Computed values

La₂AgP₂O [C2/m], (110) surface plane, slab thickness = 12.1 Å / DFT (PBEsol) / calculated bandgap energy 0.6 eV
cotunnite-type MnF₂, (001) surface plane, slab thickness = 3.4 Å / r2SCAN meta-GGA (remark: not the ground state) / E_vac − E_CBM 3.0 eV
L12 Pd₃Sn, Mn atom occupying a Sn lattice site, 1 out of 8 / DFT (PBEsol) (remark: doubtful: the moment doesn't fit the electron count, so bands are partly filled on this k-mesh) / net spin magnetic moment per cell 5.127 Bohr magnetons / highest spin moment of any atom 4.078 Bohr magnetons
Cu3Au2Sn [C2] / vdW-DF3-opt2 (remark: doubtful) / enthalpy of mixing ΔH_mix from the R32 end members Au₅Sn and Cu₅Sn -6.367 meV atom⁻¹
Ti₂TaCo₃ [P4/mmm] / DFT (PBEsol) / V/N 13 Å³/atom
Ga₆Al₂N₅As₃ [P1] / r²SCAN-L / N(E) within ~0.4 eV of EF 0.048 states/eV per atom
ordered Al₀.₅In₀.₅Br₃ [C2] / HSE06+D3 / density ρ 4.222 g/cm^3 / average nearest-neighbor distance 2.528 angstrom / average distance d_avg from In to the 6 nearest atoms 2.680 angstrom / average distance d_avg from Al to the 6 nearest atoms 2.508 angstrom
Ba4SrTe5 [R-3m], neutral Sr-on-Ba antisite (site 2 of 2), 30-atom cell / r2SCAN meta-GGA / mean outward relaxation of the nearest neighbours around the defect -0.082 angstrom / maximum host-atom displacement 0.085 angstrom
HfWSi [Pnma], Cr atom occupying a W lattice site, 1 out of 8 / HSE03 / N(E) within ~0.4 eV of EF 0.331 states/eV per atom
Cu₃AlTe₄ [P-43m], Ga atom occupying an Al lattice site, 1 out of 4 / DFT-LDA (remark: doubtful: it includes the strain energy of another functional's geometry) / energy of substitution 0.6 eV
Sc₄Ir₂In [R-3m], neutral missing In atom, 49-atom supercell / HSE06 hybrid DFT / N(E) within ~0.4 eV of EF 0.502 states/eV per atom
NiAgCu₅ [R3m], (11-20) surface plane, slab thickness = 3.9 Å / r²SCAN+rVV10 / electron work function 4.4 eV